Simulation summary

Formula	Symmetry	Case	Method	Result
Ta28AgTe4Se4	P-42m	-	r2SCAN+rVV10	mean specific surface energy of the Wulff polyhedron 0.83 J/m^2; Wulff area ratio A_{hkl}/A_total for the dominant form 70 %; particle flatness (Wulff model) 4.67; elongation of the Wulff shape 1; degree of sphericity of the equilibrium crystal habit 0.64; E_f of a 5 nm nanoparticle -0.041 eV/atom
Re3Si4Te3	Im-3m	(110) surface	r2SCAN+rVV10	workfunction 4.9 eV
Cu2GeS3	Imm2	interstitial H	the study of a defect (r2SCAN, against HSE06's band edges)	defect formation energy at mid-gap under the most favorable growth conditions 1.54 eV
La3MgAl8	#115	-	r2SCAN	average vacancy-set energy 1.06 eV